Simulation summary

HfZr3TiN5 (space group Cm, monoclinic) / rVV10 / theoretical band gap 0.00 eV
ordered Mg0.375Zn0.625O (space group P3m1, trigonal), P3m1 atomic arrangement with 25% mixed pairs / HSE03 / theoretical band gap 2.78 eV
Y2Te2S, sheet / HSE / theoretical band gap 1.35 eV
HgCl (space group I4/mmm, tetragonal) / LDA (VWN) / theoretical band gap 2.19 eV; vs experiment: band gap = 3.5 eV
ZrSnS2Se2 (space group P2/m), +3% biaxial strain in the (100) plane, other dimensions held / PBE+D3(BJ) / theoretical band gap 0.00 eV
hexagonal GeSb4Te7 (space group P-3m1, trigonal), biaxially strained by +1% in the (0001) plane / HSE06@PBE (remark: doubtful: the step to a band edge, which was taken from another method's bands, may not hold here) / theoretical band gap 0.21 eV; vs experiment: GeSb4Te7 (amorphous): optical gap = 0.5 eV (film, optical transmission)
CoCu (space group P63/mmc, hexagonal), biaxially strained by +1% in the (0001) plane / revTPSS / theoretical band gap 0.00 eV
berlinite (AlPO4) (space group P3221), -4.5% uniaxial strain along [11-20] / HSE06@PBE / theoretical band gap 7.69 eV; vs experiment: unstrained AlPO4 (phase not stated): optical gap = 8.1 eV
Fe2PBr (space group P4mm, tetragonal), ferromagnetic (110) planes stacked antiferromagnetically / PBE+D3(BJ) / theoretical band gap 0.00 eV
ordered Sn0.75Ge0.25 (space group P-4m2, tetragonal) / PW91 / theoretical band gap 0.00 eV
Ca2Y2CAs2 (space group P-6m2), +3% shear strain between [0001] and [1-100] / GGA-PBEsol / theoretical band gap 0.00 eV
ZrPtS4, 2D form, uniaxially strained in-plane by +1%, normal to a shortest lattice vector / HSE06@PBE / theoretical band gap 1.53 eV